baddeleyite (zirconium oxide), chlorine–germanium defect pair (Cl_O–Ge_Zr), lowest-energy structure taken separately for each charge | DFT-HSE06 (remark: it may have changed its form; not checked against measurements) | change in defect formation energy at -2% biaxial strain in the (001) plane for charge state +1, with the Fermi level at the VBM -287 meV
pristine Mo(110), band of the bend of CH bonded to two C and two Mo (mixed with the C-C stretch of CH bonded to two C and two Mo; C-C stretch of CH bonded to two C and Mo; the 5th highest in wavenumber of 7 such; one mode per cell) at the reacting site before the step C5H5* → C5H4* + H* (earlier: Cp is adsorbed alone), 1.1 nm² surface cell | DFT-PBEsol (remark: such values missed their lab check in r2SCAN+rVV10) | harmonic vibrational wavenumber ν̃ 973 1/cm
bare α-Al2O3 (0001) substrate, F atom (bonded to Ti) of intact adsorbed TiF4, surface coverage 0.73 nm⁻² | PBEsol ΔSCF on r²SCAN+rVV10 geometries (remark: its lab check passed, but had no case like this; partly dissociated, with a bond stretched by over 18%; less sure, as electrons probably drifted into a level that the hole pulls down) | F 1s binding energy (referenced to the vacuum level of the adsorbate-free surface, calibrated to one measured line) 689.52 eV
an O vacancy near the interface of orthorhombic Hf0.5Zr0.5O2(100) on amorphous Al2O3, 1.3 Å into the amorphous Al2O3 from interface 1, at a site bonded to 3 Al | DFT-HSE06 (remark: one site in one model) | total spin magnetisation in charge state 0 0.00 Bohr magnetons | shortest Al···Al separation across the vacancy, charge state 0 2.88 Å
Tl-doped 3C-SiC (F-43m, 7.6×10²⁰ cm⁻³, 1.56% of C sites substituted), neutral dopants on a regular lattice, r2SCAN cell of the dopant-free crystal, SOC off | LAK on r²SCAN geometries (remark: not checked against measurements) | theoretical mean energy of the second-lowest minority-spin impurity band in the gap above the valence band edge 2.00 eV | theoretical onset of the second-lowest minority-spin impurity band within the bandgap above E_VBM 1.84 eV | theoretical maximum energy of the second-lowest minority-spin in-gap impurity band above the VBM 2.19 eV | filling of the second-lowest spin-minority impurity band within the gap 50 % | share of the second-lowest minority-spin impurity band in the gap residing on Tl 31 % | proportion of the second-lowest in-gap impurity band localised on the neighbours of Tl (minority spin) 26 %
a-Ga-Zn-O (cation ratio Ga:Zn = 1:2), Zn atom (with a share of the trapped electrons; neighbours O at 1.95, 1.97 and 2.07 Å; nearest metal Zn at 2.48 Å; 1.73 Å from the defect) at an O vacancy (charge 0; the missing O was bonded to 4 Zn; nearest metals Zn at 1.4 Å, Zn at 1.4 Å, Zn at 1.7 Å, Zn at 3.1 Å and Zn at 3.4 Å) | LAK ΔSCF on r²SCAN geometries (remark: not checked against measurements; a learned potential made the glass) | ΔEB(Zn 2p) with respect to the pristine-film Zn average -0.09 eV
Y-doped polar orthorhombic HfO2 (Pca2₁) with Y on 6.25% of cation sites and charge-compensating vacancies on 1.56% of O sites, (111) film, -1% biaxial strain, Hf30Y2O63 SQS cell, homogeneous polarization switching via the tetragonal phase | DFT (LDA) (remark: the same calculation in r2SCAN+rVV10 missed its lab check; real films switch at far lower fields) | intrinsic switching field from the maximum slope of the energy path, forward 13.4 MV/cm | intrinsic switching field from the maximum slope of the energy path, backward 11.6 MV/cm
copper in Fm-3m, 2D triangular Cu_10 cluster adsorbed on the (111) facet, enclosed by triangular-microfacet (B) steps, one atom high on bulk lattice sites, without reconstruction, 6×6 slab supercell | DFT-PBEsol | electron work function 4.53 eV
H-terminated Ge(100)-(2×1) (one H per dimer atom), etch step (*Ge)2(*GeH)Ge• + CF4(g) → (*Ge)2(*GeH)GeF + CF3(g) (the dangling bond taking F from CF4), cell area 1.28 nm² | r²SCAN+rVV10 (remark: its k-points omit Γ, so the gap may be too wide) | energy of the highest occupied state of the initial slab, referenced to vacuum -4.93 eV | E_LUMO (slab, before reaction, vs. vacuum) -4.18 eV | E_HOMO of the reacted slab (E_vac = 0, any gas product removed) -5.22 eV
Al2O3/In0.5Ga0.5As(001) stack (cation-terminated substrate), Ga atom (bonded to 1 F at 1.79 Å, 1 O at 1.89 Å and 2 As at 2.45 to 2.54 Å; bonded to the added F; 0.6 Å into the In0.5Ga0.5As from the interface) at a Ga dangling bond (backed by two As and one O) with added F (charge 0; 0.1 Å into the In0.5Ga0.5As from the interface) in a stack | DFT-HSE06 (remark: one small model of the interface; the alloy is an ordered stand-in) | Ga IAO charge (ground state) 0.77 e
a single In adatom at a close-packed step of Rh(100) | transition-state theory on r²SCAN+rVV10 with PBEsol's prefactor (remark: this method missed its lab check on barriers; the program warned about an electronic state; the slab's magnetism may be an artefact) | single-path rate of terrace migration by hopping at 25 °C 1200 s⁻¹ | single-path rate of terrace migration by hopping at 100 °C 93000 s⁻¹ | single-path rate of terrace migration by hopping at 250 °C 1.4e+07 s⁻¹ | single-path rate of terrace migration by hopping at 400 °C 2.2e+08 s⁻¹
pristine Al(100), one impact of a neutral 50 eV Ar atom, 0° off normal, aimed 0.1 Å from the uppermost Al, initial line of flight 0.10 Å from top Al and 1.90 Å from Al at depth 2.1 Å, T_sub = 0 K, depth w.r.t. the uppermost host atom (+ below, − above) | r²SCAN molecular dynamics (remark: one trajectory, not a mean) | projectile–nearest-atom separation at 31.5 fs 2.77 Å | projectile–nearest-atom separation at 61 fs 2.82 Å | projectile–nearest-atom separation at 146.3 fs 3.15 Å | projectile–nearest-atom separation at 196.9 fs 3.14 Å | projectile–nearest-atom separation at 215.8 fs 3.36 Å | projectile–nearest-atom separation at 253.5 fs 4.11 Å
amorphous Al2O3 on amorphous InGaZn4O7, O atom (bonded to 3 Al at 1.74 to 1.91 Å and 1 Zn at 2.05 Å; 2.4 Å from the defect's centre; 2.1 Å into the amorphous Al2O3 from the interface) at an O vacancy (charge 0; 0.1 Å into the amorphous Al2O3 from the interface) in a stack | HSE06 ΔSCF (remark: atoms' shifts narrowly missed their lab check; one small model of the interface; includes a wider rearrangement of the stack) | EB − ⟨EB⟩ for O 1s (average taken inside the amorphous Al2O3 without the defect) -0.05 eV
reaction Cu(CF3C(O)CC(CF3)O)(cod)* → Cu(cod)* + CF3C(O)CC(CF3)O* on Al-terminated θ-CuAl2(001), cod: 1,5-cyclooctadiene | rev-vdW-DF2 (remark: this method missed its lab check) | intrinsic activation energy of the surface step, from the adsorbed reactant 0.15 eV
La/Al co-doped BaTiO3 perovskite (4 La replacing Ba and 4 Al replacing Ti per 8 f.u.), one SQS, stress-free, space group Cc | r²SCAN+rVV10 (remark: not checked against measurements) | theoretical band-gap energy 2.58 eV
amorphous In-Ga-Zn oxide (In:Ga:Zn = 3:2:1), O atom (neighbours Ga at 1.88 Å (which has 4 O), Ga at 1.93 Å (4 O), In at 2.13 Å (6 O); 1.45 Å from the defect) at an O vacancy (charge +2; the missing O was bonded to 1 In and 2 Ga; nearest metals Ga at 1.7 Å, In at 2.3 Å, Ga at 2.9 Å, Ga at 3.0 Å and In at 3.5 Å) | LAK with a full core hole on r²SCAN geometries (remark: such values missed their lab check; a learned potential made the glass) | O K-edge XAS onset shift vs. the same atom in the defect-free structure -0.12 eV | O K-edge XANES centroid shift (same atom, with defect minus without) -0.35 eV
IrCl(CO)3 adsorbed on Si-terminated IrSi(011) (axes b < a < c) precovered with 7.6 I per nm², 1.57 nm² cell | r²SCAN+rVV10//rev-vdW-DF2 (remark: the same calculation in rev-vdW-DF2 missed its lab check on clean surfaces; an adsorbed state may be short-lived; it may split as it lands; it binds differently on the clean surface) | adsorption energy difference from the bare surface (positive if weaker) 2.73 eV
metathesis reaction SiHCl2CH3 + Al(CH3)3 → SiHCl(CH3)2 + Al(CH3)2Cl in the gas phase | ωB97X-D3(BJ) | R_Si–Cl (reacting bond in reactant 1) 2.05 Å | Mayer bond order of the reacting Si-Cl bond in the first reactant 1.16 | atomic charge of Si in the first reactant from Hirshfeld population analysis 0.36 e | length of the reacting Al–C bond in the second reactant 1.96 Å | Mayer bond order in reactant 2 of the Al–C bond involved in the reaction 1.05 | Hirshfeld charge of the aluminum atom in the second reactant 0.59 e
bare Ir(111) surface, surface Ir atom (bonded to 9 Ir, and to C and Co of the adsorbate; 0.1 Å above the adsorbate-free surface's top heavy atom) beside the adsorbed product of the step CCTBA → CO* + C11H10Co2O5* (CCTBA dissociates at its Co-C bond), surface coverage 0.98 nm⁻² | r²SCAN on r²SCAN+rVV10 geometries (remark: the product may have lower forms) | initial-state Bader charge of Ir (no core hole) -0.05 e | Bader charge of Ir with the core hole (hole charge included) -0.19 e
4H-carborundum in P63mc, silicon–fluorine defect pair (Si_C–F_i), 4H polytype, charge +3, on the C site with 4 Si at 1.89 Å, atom: C with 5 Si at 1.89 to 2.06 Å, 4.4 Å from the defect | r²SCAN ΔSCF (remark: such values missed their lab check) | C 1s binding energy shift with respect to the corresponding site in the pristine bulk 2.12 eV | C 1s binding energy minus its site-averaged value in the defect-free lattice 2.14 eV | initial-state component of the carbon 1s XPS chemical shift, referenced to the same crystallographic site in the defect-free host 2.30 eV | screening contribution to the C 1s binding-energy shift with respect to the corresponding site in the pristine crystal -0.18 eV
homogeneous gas-phase protolytic reaction between GeCl(NH2)3 and NH3 producing Ge(NH2)4 and HCl | PW6B95-D3(BJ)//ωB97X-D3(BJ) (remark: the same calculation in ωB97M-V missed its lab check on activation energies) | TS enthalpy at 298 K relative to separated reactants (singlet pathway, step 1 of 2) 21.7 kJ mol⁻¹
ordered GeSe0.75S0.25 in P-1, oxygen-for-selenium substitution (O_Se), ordered alloy, 2i site 3-fold coordinated by Ge, average bond length 2.56 Å, elemental reservoirs | r²SCAN+rVV10 with HSE06 band edges (remark: not checked against measurements) | energy of defect formation with the Fermi level at the gap centre -1.30 eV | q minimizing the formation energy E_f(q) at EF = Eg/2 above the VBM 0.00 e
a-In-Zn-O (cation ratio In:Zn = 2:1), O atom (bonded to 4 In; 2.98 Å from the defect) at an O vacancy (charge 0; the missing O was bonded to 3 In; nearest metals In at 1.7 Å, In at 2.3 Å, In at 2.5 Å, In at 3.0 Å and In at 3.2 Å) | LAK on r²SCAN geometries (remark: such values missed their lab check; a learned potential made the glass; the structure isn't a minimum in HSE06) | ¹⁷O C_Q -2.39 MHz
HCl(ads) → Cl(ads) + H(ads) on Ru(0001) with 6.9 Cl atoms per nm² preadsorbed, supercell area of 1.02 nm² | RPBE//rev-vdW-DF2 (remark: an adsorbed state may be short-lived; the saddle is mainly another motion than the bond's breaking) | intrinsic activation energy of the surface step, from the adsorbed reactant 0.83 eV
HfF4(100) with one added HfF4 unit, reaction Hf* + 4 F* + 2 HCOOH(g) → HfF2(HCOO)2(g) + 2 HF(g) at the added Hf atom (originally bonded to 6 F), 1.52 nm² cell | rev-vdW-DF2//r²SCAN+rVV10 (remark: r2SCAN+rVV10 missed its lab check on which materials etch) | overall reaction energy per atom removed 1.83 eV
reaction Si2H6* → SiH3SiH2* + H* on Si-terminated MnP-type RhSi(011) (axes b < a < c) precovered with 4.4 CH2CHCH2 per nm², supercell area of 1.58 nm² | harmonic transition-state theory on rev-vdW-DF2 (remark: this method missed its lab check on clean surfaces' barriers; the barrier may be too high, as the path starts above the reactants' lowest state; the layer rearranges into a higher form than its reference, and a lower one may exist; the saddle is mainly another motion than the bond's breaking) | log10 of the reactive sticking coefficient at 300 °C, neglecting site blocking by the layer -11.7
hydroxylated monoclinic HfO2(-111), with 2.3 terminal OH and 2.3 bridging OH per nm², F atom (bonded to S; 2.4 Å above the adsorbate-free surface's top heavy atom; one of 2 alike) of intact adsorbed SF4, coverage 0.76 per nm² | HSE06 ΔSCF on r²SCAN+rVV10 geometries (remark: its lab check passed, but had no case like this; partly dissociated, with a bond stretched by over 18%; at best metastable, as a reacted form is lower) | F 1s binding energy (referenced to the vacuum level of the adsorbate-free surface, calibrated to one measured line) 693.01 eV
moly disilicide in I4/mmm, Nb_i diffusion | DFT-r2SCAN (remark: not checked against measurements) | activation energy for migration within the (001) plane 1.60 eV | upper bound on the migration barrier for three-dimensional diffusion 3.62 eV | energy of the true interstitial relative to the lowest-energy configuration, in which it occupies a host site 0.42 eV | direct interstitial hopping barrier (no intermediate substitutional configuration) 1.18 eV
a-Ga-Zn-O (cation ratio Ga:Zn = 1:1), Ga atom (bonded to 4 O; 2.22 Å from the defect) at an O vacancy (charge +2; the missing O was bonded to 2 Ga and 1 Zn; nearest metals Zn at 2.0 Å, Ga at 2.2 Å, Ga at 2.9 Å, Zn at 3.3 Å and Ga at 3.5 Å) | HSE06 on r²SCAN geometries (remark: such values missed their lab check; a learned potential made the glass) | ⁷¹Ga quadrupolar coupling constant C_Q 27.0 MHz
zinc-blende indium(III) phosphide in F-43m, phosphorus-on-indium antisite (P_In), total magnetic moment 1 μB for q = +1 and 0 μB for q = 0, metastable configuration at q = 0 | HSE06 + one-dimensional multiphonon theory (remark: such values missed their lab check badly, and real capture can be far faster) | direct multiphonon-emission cross section for conduction-band electron capture at 300 K, q = +1 4.4e-13 cm² | direct multiphonon-emission cross section for conduction-band electron capture at 150 K, q = +1 1.1e-12 cm² | direct multiphonon-emission cross section for conduction-band electron capture at 450 K, q = +1 2.5e-13 cm² | direct multiphonon electron capture coefficient at 300 K for the defect in charge state +1 1.8e-05 cm³/s | thermal activation energy of σn near 300 K, electron capture at q = +1 -0.04 eV
wurtzite AlN in P63mc, Ca on Al's site next to Zr on Al's site, charge -1, spin 1/2, about Cs symmetry, nucleus: Zr with 5 N at 2.07 to 2.73 Å, part of the defect and with the most spin | DFT-HSE06 (remark: hardly checked against measurements for such a metal; the orbital term is left out, and may be large; the isotropic part lacks core polarization) | ⁹¹Zr dipolar hyperfine term T (A∥ = a_iso + 2T) -12.1 MHz
amorphous In-Ga-Zn oxide (In:Ga:Zn = 5:1:6), O atom (neighbours Zn at 1.82 Å (which has 3 O), In at 2.09 Å (5 O), In at 2.10 Å (5 O)), defect-free, quenched sample 5, 1 eV broadening, energy scale calibrated to ZnO's measured peak | r²SCAN with half a core hole (remark: such values missed their lab check; a learned potential made the glass) | E_onset (O K-edge, σ = 0.25 Mb) 531.28 eV | center of mass of the O K-edge XAS spectrum between 528 and 548 eV 538.80 eV | energy of the 1st of 3 peaks in the oxygen K-edge X-ray absorption spectrum 533.8 eV | energy of the 2nd of 3 peaks in the O K-edge XANES 538.6 eV | energy of the 3rd of 3 absorption maxima at the oxygen K edge 543.8 eV